Q: What does Boltzmann transport at a constant relaxation time (r2SCAN's bands fitted to HSE06's, with spin-orbit coupling) give for CsCu3TiSe4 (P21/m)?
A: The peak power factor with electrons at 600 K for 10 fs is 15.2 μW/(cm K²), the peak power factor with electrons at 600 K for 10 fs along the best axis is 29.8 μW/(cm K²), the peak power factor with holes at 600 K for 10 fs is 17.3 μW/(cm K²), the peak power factor with holes at 600 K for 10 fs along the best axis is 26.7 μW/(cm K²), the conductivity mass with 10²¹ electrons per cm³ at 600 K is 3.24 mₑ and the Seebeck coefficient with 10²¹ electrons per cm³ at 600 K from the bands alone is -131.1 μV/K.

Task: estimate the Boltzmann transport at a constant relaxation time (r2SCAN's bands fitted to HSE06's, with spin-orbit coupling) result for hexagonal zinc selenide (ZnSe) (P6222, hexagonal).
Answer: peak power factor with electrons at 600 K for 10 fs 3.8 μW/(cm K²), peak power factor with electrons at 600 K for 10 fs along the best axis 3.9 μW/(cm K²), peak power factor with holes at 600 K for 10 fs 26.9 μW/(cm K²), peak power factor with holes at 600 K for 10 fs along the best axis 52.9 μW/(cm K²), conductivity mass with 10²¹ holes per cm³ at 600 K 0.63 mₑ and Seebeck coefficient with 10²¹ holes per cm³ at 600 K from the bands alone 52.3 μV/K

Q: What does Boltzmann transport at a constant relaxation time (r2SCAN's bands fitted to HSE06's, with spin-orbit coupling) give for stannite-type CuZn2InSe4 (temperature: 600, bands: hse06, doping: 21)?
A: The peak power factor with electrons at 600 K for 10 fs is 3.7 μW/(cm K²), the peak power factor with electrons at 600 K for 10 fs along the best axis is 3.8 μW/(cm K²), the ratio of the best axis's peak power factor with electrons at 600 K to the worst axis's at that doping is 1.1, the Seebeck coefficient with 10²¹ holes per cm³ at 600 K from the bands alone is 110 μV/K, the conductivity mass with 10²¹ holes per cm³ at 600 K is 0.96 mₑ and the complexity factor with 10²¹ holes per cm³ at 600 K is 3.1.